Simulation summary

Formula, Symmetry, Method, Remark, Formation energy from the elements [eV/atom]
ordered RhAl0.125Ga0.875, "R3, rhombohedral", TM, doubtful: it includes the strain energy of another functional's geometry, -0.71
ZrTaC2, C2/m, PBEsol, -, -0.84
Sc2Ni6Ge, "C2/m, monoclinic", LDA, doubtful: it includes the strain energy of another functional's geometry, -0.48
FeCoHfSi2, "I-4m2, tetragonal", r²SCAN, -, -0.58